TASK run on a Si vacancy near the interface of SiO2 on Si0.75Ge0.25(001) strained to Si, 0.9 Å into the Si0.75Ge0.25 from interface 1, at a site bonded to 2 O + 2 Si (remark: one site in one model; the defect moves or rebonds away from this site; includes a wider rearrangement of the stack; not converged with the cell's size; the same calculation in HSE06 missed its lab check) finished: transition level above valence band of Si0.75Ge0.25 (0/-1) = 0.49 eV
DFT (r2SCAN) run on S on Si's site near the interface of pseudomorphic Si0.75Ge0.25 on Si(001), 3.3 Å into the Si0.75Ge0.25 from interface 1 (remark: one site in one model; one charge is only metastable; the same calculation in HSE06 missed its lab check) finished: transition level above valence band of Si0.75Ge0.25 (+2/+1) = -0.02 eV